Simulation summary

## scheelite-type SrMoO4 (space group I41/a)
the study of doping limits (r2SCAN+rVV10, against HSE06's band edges) results
n-type doping limit below the conduction-band bottom: -0.29 eV
p-type doping limit above the valence-band top: 0.93 eV

## TlMgF3 (space group Pm-3m)
the study of doping limits (r2SCAN, against HSE06's band edges) results
n-type doping limit below the conduction-band bottom: 1.80 eV

## NaBiO2 (space group C2/c)
the study of doping limits (r2SCAN, against HSE06's band edges) results
n-type doping limit below the conduction-band bottom: -0.13 eV
p-type doping limit above the valence-band top: 0.46 eV

## AgCd2AlSe4 (space group I-42m)
the study of doping limits (r2SCAN, against HSE06's band edges) results
n-type doping limit below the conduction-band bottom: 0.22 eV
p-type doping limit above the valence-band top: 0.55 eV

## Sr3MoO6 (space group R-3)
the study of doping limits (r2SCAN, against HSE06's band edges) results
n-type doping limit below the conduction-band bottom: -0.47 eV
p-type doping limit above the valence-band top: 1.29 eV

## olivine-type Mg2SnSe4
the study of doping limits (r2SCAN+rVV10, against HSE06's band edges) results
n-type doping limit below the conduction-band bottom: 0.32 eV
p-type doping limit above the valence-band top: 0.58 eV

## cubic BaSnO3 (space group Pm-3m)
the study of doping limits (r2SCAN, against HSE06's band edges) results
n-type doping limit below the conduction-band bottom: -1.70 eV
p-type doping limit above the valence-band top: 0.80 eV

## K3GaTe3 (space group P21/c)
the study of doping limits (r2SCAN+rVV10, against HSE06's band edges) results
n-type doping limit below the conduction-band bottom: 0.30 eV

## LiCuIn2Te4 (space group I-4)
the study of doping limits (r2SCAN, against HSE06's band edges) results
n-type doping limit below the conduction-band bottom: 0.38 eV
p-type doping limit above the valence-band top: 0.12 eV

## Be2PN3 (space group Cmc21)
the study of doping limits (r2SCAN, against HSE06's band edges) results
n-type doping limit below the conduction-band bottom: 1.63 eV
p-type doping limit above the valence-band top: 0.98 eV

## K2Cd3SnP4 (space group Cm)
the study of doping limits (r2SCAN, against HSE06's band edges) results
n-type doping limit below the conduction-band bottom: -0.54 eV
p-type doping limit above the valence-band top: 0.07 eV

## ZnSe
the study of doping limits (r2SCAN, against HSE06's band edges) results
n-type doping limit below the conduction-band bottom: -0.15 eV
p-type doping limit above the valence-band top: -0.47 eV
higher doping limit: -0.15 eV